Computed values

[r2SCAN+rVV10] Ba4P2O [Cmce]: electron effective mass along [100] = 0.33 m₀, electron mass parallel to the c-axis = 0.35 m₀, electron mass parallel to the b-axis = 1.7 m₀